First-principles data

* Ga4AsP3 (P-43m), -2.4% uniaxial strain along [110]: GFN1-xTB (tight binding) average volume per atom 23 A^3/atom
* LiHTa2O6 (R3): SevenNet-l3i5 (machine-learned potential) formation energy from the elements -2.2 eV/atom
* Sc2InGaY2N6 (C2): LDA electron band mass 0.41 m_e
* GeHf5N8 (Pm): PBE (remark: doubtful) m_h* (harmonic average over directions) 1.658 m_e
* GaScO3 (R-3c), at the lattice parameters of InScO3: r2SCAN lowest optical phonon frequency at Γ (imaginary shown as negative) -40.00 cm-1
* ordered Mo0.5W0.5Se2 (P-3m1), +1.2% uniaxial strain parallel to [11-20]: GFN1-xTB (tight binding) m_h* (harmonic average over directions) 0.753 m_e, E_strained − E_unstrained 1.252 meV atom⁻¹, axial stress under uniaxial loading (tensile positive) 1.700 GPa
* WHf2SiO8 (P3m1): PBEsol cell length a 5.900 Å, c-axis lattice parameter 10.14 Å, ρ_calc 3.787 g/cm3, average distance from each atom to its closest neighbor 1.777 Å, min. W–1NN distance 1.854 Å, maximum distance from W to its first-shell neighbors 1.875 Å
* rock-salt BaSe (Fm-3m): LDA mean electronic dielectric constant ε_∞ 5.743, orientationally averaged refractive index in the long-wavelength limit 2.397, extraordinary minus ordinary refractive index 0.000 [experiment: electronic permittivity 4.97 (rock-salt), refractive index 2.268 (B1, at 589 nm)]